We ran LDA on Fe1 Mo1 Ti1 (space group Imma, #74) and found that its density of states within about 0.2 eV of the Fermi level is 1.075 states/eV per atom. When Al1 Pd1 (space group Pm-3m, #221) (on the lattice of PdCu) is calculated with r2SCAN, the density of states within about 0.2 eV of the Fermi level is 0.284 states/eV per atom, the mean Fermi velocity is 10.66 10⁵ m/s, the Drude plasma energy (mean over directions) is 8.527 eV and the resistivity times mean free path, ρλ (mean over directions) is 7.776 10⁻¹⁶ Ω m². We ran GAM on Hf2Ta2CN3 (space group Cmmm) and found that its density of states within about 0.2 eV of the Fermi level is 0.302 states/eV per atom. We ran r²SCAN+SOC on Hg1 Zr5 (space group P4/mmm, #123) and found that its density of states within about 0.2 eV of the Fermi level is 1.140 states/eV per atom. We ran PBEsol on Br2 H4 Mo1 Rb2 (space group I4/mmm, #139) and found that its density of states within about 0.2 eV of the Fermi level is 0.591 states/eV per atom, its spin polarisation near the Fermi level is 99.31 %, its elastic constant C11 is 35.67 GPa, its elastic constant C12 is 7.48 GPa, its elastic constant C13 is 2.19 GPa and its elastic constant C33 is 37.14 GPa. When Ga1 P1 Sr1 (space group P4/nmm, #129) is calculated with PBEsol+D3(BJ), the density of states within about 0.2 eV of the Fermi level is 0.245 states/eV per atom. When V2Ni2PtPd (space group Pmm2) is calculated with HSE06, the density of states within about 0.2 eV of the Fermi level is 0.583 states/eV per atom. When Ni2 Pd1 Pt1 (space group P4/mmm, #123) is calculated with r²SCAN+SOC, the density of states within about 0.2 eV of the Fermi level is 1.184 states/eV per atom, the largest spin moment on one atom is 0.886 μB and the largest orbital moment on one atom, in size is 0.119 μB.